Calculated properties

the reaction NH3* + Cl* → NH2* + HCl* on Rh(111) precovered with 4.0 Cl per nm², 1.01 nm² cell / r²SCAN+rVV10//rev-vdW-DF2 (remark: the same calculation in rev-vdW-DF2 missed its lab check on clean surfaces' barriers; an adsorbed state may be short-lived; only an estimate, as no saddle converged; the slab's lower magnetic state isn't used) / reverse activation barrier from the separately adsorbed products: 0.22 eV
bare Co(0001) surface, reaction Hf(NMe2)4 → C8H23HfN4* + H* (by C-H scission; Hf(NMe2)4 = tetrakis(dimethylamido)hafnium) at a full inhibitor layer of butanethiol (bound by BuSH → C4H9S* + ½ H2; 6.1 per nm²), less one molecule per cell,, 1.47 nm² cell, gas at 10 Pa / transition-state theory on rev-vdW-DF2//r²SCAN+rVV10 (remark: not checked against measurements; a surface atom is drawn up, over an unknown barrier; from a constrained structure, not a true saddle; with estimated vibrations) / Arrhenius activation energy of the reaction from the adsorbed state at 250 °C: 3.70 eV / log10 of the rate constant from the adsorbed state in s⁻¹ at 250 °C: -25.8 / log10 of the reactive uptake coefficient at 250 °C: -41.3